DFT results

| Formula | System | Theory | Remark | Bader charge of O (ground state) [e] | Bader charge of O (with the core hole, counting its charge) [e] |
|---|---|---|---|---|---|
| low-cristobalite SiO2 (101) facet terminated by single silanols at 4.9/nm² | surface O atom (bonded to Si; accepting an H bond from N, accepting an H bond from O; level with the adsorbate-free surface's top heavy atom) beside reacted Nb(NtBu)(NEt2)3 (turned into C16H41N4Nb (with H2 from the slab, on O)), coverage 0.61 × 10¹⁴ cm⁻² | r²SCAN on r²SCAN+rVV10 geometries | other products may be lower | -1.53 | -0.86 |